Task: estimate the HSE06 ΔSCF result for a Hf atom (bonded to 6 O at 2.04 to 2.31 Å; 2.0 Å from the defect's centre; 3.9 Å into the monoclinic HfO2 from the interface) at an O vacancy (charge -2; 2.5 Å into the monoclinic HfO2 from the interface) in a stack of monoclinic HfO2(001)/amorphous SiO2 stack (remark: atoms' shifts narrowly missed their lab check; one small model of the interface; the frozen core made Hf's shifts 21% too large in test molecules).
Answer: defect-induced shift in the Hf 4f binding energy of the same atom -2.38 eV

Q: What does r2SCAN ΔSCF give for La_{Hf}-F_{O} in monoclinic HfO2 [#14] (charge -2, on the O site with 3 Hf at 2.04 to 2.14 Å, atom: Hf with 1 F at 2.07 Å and 6 O at 2.11 to 2.29 Å, 2.1 Å from the defect) (remark: such values missed their lab check, which had only other elements; the frozen core may make Hf's shifts 10 to 20% too large)?
A: The Hf 4f core-level shift relative to the perfect crystal is -1.36 eV, the initial-state Hf 4f binding-energy shift with respect to the pristine crystal is -0.56 eV and the final-state relaxation contribution to the Hf 4f BE shift from the perfect-lattice value is -0.80 eV.